crystal	symmetry	case	functional	remark	result
Al4Mo	I4/m	-	r²SCAN	-	density of states within about 0.2 eV of the Fermi level 0.478 states/eV per atom
AuBi4Pd	P21/c	-	HSE	-	calculated band gap 0.0 eV
Al5As4InP2	P3m1	neutral In monovacancy (V(In)), simulation box of 48 atoms	vdW-DF2	-	calculated widest gap near the Fermi level 0.696 eV; calculated gap between filled and empty levels 0.000 eV
As2B4PSb(11-20) surface	R3m	6.8 Å thick film	HISS+SOC	-	calculated smallest direct gap 1.764 eV
AlIr3RuTa3	I4/mmm	-	GGA-PBEsol	doubtful	energy of mixing from Ta3Ru4Al and Ta3Ir4Al in the P4/mmm structure 25.52 meV/atom
Y2CuAl3	Cm	(010) surface, 11.1 Å film	r²SCAN	-	mean distance to the nearest neighbour 2.694 Å; distance between the film's outermost nuclei 9.146 Å; shortest distance between two atoms 2.458 Å
NbMoPt4	Pmmm	(110) surface, 4.5 Å film	GGA-PBEsol	-	calculated band gap 0.0 eV
L10 CoPt	-	Lu substitutional on Pt (Lu(Pt)), substitution level 1/16	BLYP	-	density of states within about 0.4 eV of the Fermi level 1.226 states/eV per atom; spin polarisation near the Fermi level -60.57 %; net spin moment of the cell 33.41 μB; largest spin moment on one atom 1.813 μB
Hf2Se8TiZr	P3m1	neutral Se monovacancy (V(Se)) (site 6 of 8), simulation box of 36 atoms	r2SCAN+D3(BJ)	-	mean outward shift of the defect site's first shell of neighbours 0.303 Å; largest shift of a host atom 0.328 Å
IrRh4	-	(110)-oriented slab, ~8 Å slab cut parallel to the {210} planes of the cubic parent structure	DFT-LDA	-	work function 5.0 eV
O3ReSr	C2/m	vanadium substitutional on Re, substitution level 1/6	GGA-PBEsol	-	net spin moment of the cell 2 μB; largest spin moment on one atom 0.437 μB
GeSnV6	Pm-3	Ga substitutional on Sn (Ga(Sn)), substitution level 1/4	GGA-PBEsol	-	substitution energy -0.5 eV